{"compound": "NiCu5", "space_group": "Amm2", "method": "r²SCAN", "field gradient Vzz (Ni) [×10²¹ V/m²]": 0.62, "field gradient's asymmetry (Ni)": 0.30, "quadrupole coupling size (Ni) [MHz]": 2.43, "highest NQR line (Ni) [MHz]": 1.23}
{"compound": "Hf3TiZn2", "space_group": "P4/mmm, no. 123", "method": "r²SCAN", "field gradient Vzz (Ti) [×10²¹ V/m²]": 3.40, "field gradient's asymmetry (Ti)": 0.00, "quadrupole coupling size (Ti) [MHz]": 20.3, "highest NQR line (Ti) [MHz]": 4.35, "field gradient Vzz (Zn) [×10²¹ V/m²]": -1.08, "field gradient's asymmetry (Zn)": 0.00}